aqueous complex formation ([Ga(NO₃)(H₂O)₅]^2+ + NO₃^- = [Ga(NO₃)₂(H₂O)₄]^+ + H₂O), ligand, in any protonation state: nitrate / ωB97M-V/C-PCM//B3LYP-D4 with no outer waters (remark: the same calculation in ωB97M-V/SMD missed its lab check) / log10 K_assoc at T = 25 °C 6.3
Si₂CN₄ (#41), Fᵢ defect / DD-RSH-CAM (remark: a lower state may be missing; the carriers may be the host's own; a charge may not be stable; this method missed its lab check) / upper limit of the stable charge-state range 1 e